Calculated properties

ordered ZnSn<sub>0.5</sub>Si<sub>0.5</sub>As<sub>2</sub> (I-4)
functional: r2SCAN
bulk modulus B<sub>0</sub>: 69 GPa

MnPd3Ge2 (Pnma)
functional: r2SCAN
bulk modulus B<sub>0</sub>: 141 GPa

Fe2GeO5 (P-1)
functional: r2SCAN+U
bulk modulus B<sub>0</sub>: 143 GPa

VLiK<sub>2</sub>O<sub>4</sub> (C2/m)
functional: r2SCAN
bulk modulus B<sub>0</sub>: 41 GPa

GdLa<sub>3</sub>O (Pm-3m)
functional: r2SCAN+rVV10
bulk modulus B<sub>0</sub>: 50 GPa

Sn<sub>3</sub>GaSc<sub>2</sub> (Amm2)
functional: r2SCAN
bulk modulus B<sub>0</sub>: 70 GPa

ZrBaO<sub>3</sub> (I4/mcm)
functional: r2SCAN
bulk modulus B<sub>0</sub>: 161 GPa

Sc2TiO5 (Cmc21)
functional: r2SCAN+U
bulk modulus B<sub>0</sub>: 173 GPa